Calculated properties

r²SCAN predicts that orthorhombic Mo1 N2 Y1 (Pnma) has a formation energy per atom of -1.3 eV/atom.
r²SCAN gives cubic B1 Li2 Pt3 (P4$_3$32) a formation energy per atom of -0.6 eV/atom.
r²SCAN predicts that trigonal Co2 Cu1 Ge1 Hf1 In1 Sn1 Ta2 (P3m1) has a formation energy per atom of -0.3 eV/atom.
r2SCAN+U predicts that monoclinic Al8 Fe1 Mo7 O24 (Pm) has a formation energy per atom of -2.6 eV/atom.
r²SCAN predicts that rhombohedral Al4 Li1 Pd2 (R$\bar{3}$m) has a formation energy per atom of -0.7 eV/atom.
r²SCAN predicts that RaNi2P4 (Immm) has a formation energy per atom of -0.7 eV/atom.
r2SCAN+rVV10 gives hexagonal Ag1 Ba1 C4 (P6/mmm) a formation energy per atom of -0.2 eV/atom.
r²SCAN predicts that AgCu5Pt6O12 (P2/m) has a formation energy per atom of -0.6 eV/atom.
r2SCAN+rVV10 gives AlGeAsO6 (Pmn21) a formation energy per atom of -2.1 eV/atom.
r2SCAN+rVV10 gives X1-Lu$_2$SiO$_5$ a formation energy per atom of -3.7 eV/atom.
r²SCAN gives orthorhombic B6 Fe1 V1 (Pmn2$_1$) a formation energy per atom of -0.3 eV/atom.
r2SCAN+rVV10 predicts that orthorhombic Ba2 Ge2 Se1 Si2 Sr1 (Ima2) has a formation energy per atom of -1.0 eV/atom.
r²SCAN gives trigonal La2 Na1 Pa1 Th2 (P$\bar{3}$m1) a formation energy per atom of 0.1 eV/atom.
r²SCAN gives monoclinic Ga1 Te3 Y4 (P2/c) a formation energy per atom of -1.4 eV/atom.
r²SCAN gives VMo2S4 (C2/m) a formation energy per atom of -1.0 eV/atom.
HSE predicts that orthorhombic Al1 As3 Cu2 Se2 Si2 (Imm2) has a formation energy per atom of -0.3 eV/atom.
r²SCAN gives tetragonal Be8 Cu2 Pt1 Zn1 (P$\bar{4}$m2) a formation energy per atom of -0.3 eV/atom.
r²SCAN gives trigonal Li2 N2 Ti1 (P$\bar{3}$m1) a formation energy per atom of -1.2 eV/atom.
r²SCAN gives Ti4P2N3 (P63/mmc) a formation energy per atom of -1.4 eV/atom.
r²SCAN gives orthorhombic As1 N2 Rb1 (Cmce) a formation energy per atom of 0.0 eV/atom.
r2SCAN+U predicts that cubic As2 Mn3 O8 (P4$_3$32) has a formation energy per atom of -1.8 eV/atom. As measured, As2 Mn3 O8 (phase not stated) has a formation enthalpy of -2366.3 kJ/mol (single crystal, 298.15 K).
r2SCAN+D4 gives tetragonal Ge1 S2 (P4$_2$/nmc) a formation energy per atom of -0.4 eV/atom. In experiments on Ge1 S2 (phase not stated), the formation enthalpy is -125.4 kJ/mol (298 K).
r²SCAN predicts that trigonal Al4 C1 N3 Ti8 (P$\bar{3}$m1) has a formation energy per atom of -1.2 eV/atom.
r²SCAN gives full-Heusler Ni$_2$ZrSn a formation energy per atom of -0.5 eV/atom.